r2SCAN predicts that Mn4NiIrAs (#123) has a maximum local magnetic moment of 3.78 μB, a J_s of 0.00 T, a magnitude of the spin polarization at the Fermi level of 0.00 % and a min(E_non-FM) − E_FM of -74 meV per magnetic atom.
PBEsol+DMFT at 600 K with a fixed double counting, paramagnetic gives CrRu2Rh2 (#139) a DMFT spectral gap in the paramagnetic state of 0.0 eV, a DMFT mass enhancement 1/Z of 1.69, a linear specific-heat coefficient γ (DMFT, per f.u.) of 23.3 mJ/(mol K²), an equal-time local moment from DMFT of 2.53 μB and a long-time local moment from DMFT of 1.35 μB.
r²SCAN+rVV10 predicts that Y2IrSe5 (#8) has a magnetic moment of 0.00 μ_B/atom.
HSE06 gives Rb6Sr6Lu6Ag2SnTe7O42 (#148) a calculated band gap of 3.31 eV.